Computed values

Formula & Symmetry & observed & Theory & G [GPa] & Modulus of elasticity in tension [GPa] & Transverse contraction ratio & ρ_calc [g/cm3] & B [GPa] & Universal anisotropy index (5G_V/GR + KV/KR − 6) \\
\hline
monoclinic RbMnF4·H2O & C2/c & - & r2SCAN+U & 12.6 & 32.5 & 0.29 & 3.41 & 22.5 & 1.8 \\
orthorhombic TiIrZn & Cmcm & - & r2SCAN & 77.6 & 204 & 0.32 & 11.2 & 182 & 0.35 \\
orthorhombic Ni3Ir3Ga2 & Pmmm & - & r2SCAN & 76.2 & 207 & 0.36 & 14.5 & 241 & 5.7 \\
orthorhombic Ni5Ga & Cmmm & - & r2SCAN & 90.8 & 237 & 0.31 & 9.24 & 206 & 1.1 \\
monoclinic ScW4O12 & C2/m & - & r2SCAN+U & 97.7 & 242 & 0.24 & 7.64 & 156 & 2.1 \\
ScHf2TaC4 & P2/m & - & r2SCAN & 192 & 458 & 0.19 & 10.9 & 247 & 0.02 \\
TiNb5C4 & C2/m & - & r2SCAN & 115 & 296 & 0.29 & 7.24 & 235 & 0.28 \\
Ca4Cu3Zn2P5 & P63/mmc & - & r2SCAN & 54.9 & 134 & 0.22 & 4.07 & 76.4 & 0.35 \\
orthorhombic Ba4Ti3O10 & Fmm2 & - & r2SCAN & 56.0 & 143 & 0.27 & 5.95 & 102 & 1.2 \\
tetragonal cobalt monoboride & I4_1/amd & CoB (Pnma): density 7.32 g/cm³ (theoretical density) & r2SCAN & 162 & 415 & 0.28 & 7.55 & 308 & 0.20 \\
orthorhombic RuCuZn6 & Cmmm & - & r2SCAN & 44.9 & 121 & 0.35 & 8.62 & 130 & 5.8 \\
Cu6TaVS8 & P-4m2 & - & r2SCAN & 27.4 & 68.2 & 0.24 & 4.50 & 44.4 & 0.57 \\